Simulation summary

LiNaTa2Se6 (Amm2) by AM05 => mean electron mass 0.78 electron masses
HfTiFe3As2 (R3m), m/n superlattice, m = 1, n = 1 by vdW-DF2 (remark: doubtful) => mean electron mass 1.50 electron masses
delafossite AgScO2 (R-3m) by HISS => mean electron mass 0.65 electron masses
NaCuMnSe2 (P3m1) by DFT-PBEsol => mean electron mass 2.03 electron masses
ordered Si0.5Ge0.5O2 (I-4), m/n superlattice, m = 3, n = 3 by DFT-HSE06 => mean electron mass 0.65 electron masses
BiSbO4 (I4_1/a) by DFT-r2SCAN => mean electron mass 0.73 electron masses
SrPbH2O2ClBr (P3m1), m/n superlattice, m = 1, n = 1 by DFT-r2SCAN => mean electron mass 0.51 electron masses
CaPbP2 (I-42d) by rSCAN (remark: doubtful) => mean electron mass 0.65 electron masses
CsRbAg2Cd2Se4 (P-4m2), m/n superlattice, m = 1, n = 1 by MS-PBEl => mean electron mass 0.20 electron masses
MnCdSe2 (P-3m1), m/n superlattice, m = 1, n = 1 by DFT-r2SCAN => mean electron mass 0.11 electron masses
PNBr2 (Cmc21) by MS1 (remark: doubtful) => mean electron mass 1.61 electron masses
ZrPtSSe3 (Cm) by rev-vdW-DF2 => mean electron mass 0.47 electron masses